Computed values

Within PBEsol+DMFT, NbSnS3Se [Pm] is found to have a largest lasting moment of a d shell in the paramagnet of 0.215 μB, a largest instantaneous moment of a d shell of 1.674 μB and a mass enhancement of the quasiparticles of 1.128.

a (001)-oriented AuSnSb surface [P213, #198] (t_film = 10.0 Å) was studied in TM, where its density of states within about 0.2 eV of the Fermi level equals 0.349 states/eV per atom.

CuAl2Ru2 [P4/m, #83] was studied in PBEsol, where its formation energy equals -0.39 eV per atom.

Within LDA, neutral S_i in TaNbMo2S8 [Pmm2, #25] (24-atom host supercell) is found to have a density of states within about 0.4 eV of the Fermi level of 0.229 states/eV per atom.

Within HSE06, Ta7Mo [Pmmm, #47] is found to have a density of states within about 0.4 eV of the Fermi level of 0.907 states/eV per atom.

Within HSE06, a (11-20)-oriented HfZr2 surface [P6/mmm, #191] (t_film = 9.9 Å) (remark: doubtful: it includes the strain energy of another functional's geometry) is found to have a surface energy of 2.02 J/m².

Within PBEsol, I_Cl in cubic TlMnCl3 (1 of 18 replaced) is found to have a net spin moment of the cell of 0.000 μB and a largest spin moment on one atom of 4.271 μB.

Within r²SCAN, neutral Ca_i in CaPdRhGe2 [I-4m2, #119] (25-atom host supercell) is found to have a largest shift of a host atom of 1.732 Å.